At the HSE06 level, PbSb2O6-type strontium metaantimonate [P-31m] shows a formation energy per atom of -1.93 eV/atom. At the r²SCAN level, La2AlSi3 [Imm2] shows a formation energy per atom of -0.72 eV/atom. According to r²SCAN, CaAu4Ge2 [C2/m] has a formation energy per atom of -0.35 eV/atom. At the r²SCAN level, Sr2Ti6O13 [C2/m] shows a formation energy per atom of -3.35 eV/atom. At the r²SCAN level, NaCl-type lanthanum monophosphide shows a formation energy per atom of -1.82 eV/atom. In experiments on it, the formation enthalpy is -1.57 eV/atom (NaCl type). According to r²SCAN, Rh2UO6 [P42/mnm] has a formation energy per atom of -1.99 eV/atom. According to r²SCAN, Zr5C3N2 [R-3m] has a formation energy per atom of -1.43 eV/atom. At the HSEsol level, GeTe3 [P21/c] shows a formation energy per atom of 0.01 eV/atom. At the r²SCAN level, Sc6GeS3 [C2/m] shows a formation energy per atom of -1.42 eV/atom. According to r²SCAN, Zr4N [P-3m1] has a formation energy per atom of -0.78 eV/atom. According to r²SCAN+rVV10, Cd3ZnS4 [I-42m] has a formation energy per atom of -0.82 eV/atom. At the r²SCANh level, CaTi2SnO6 [Amm2] shows a formation energy per atom of -2.99 eV/atom.